DFT results

Crystal; Symmetry; Method; Formation energy referenced to the F-43m phases of TiPtSn and TiPtSi [meV/atom]
Ti2Pt2SnSi; P-4m2; TM; 23.59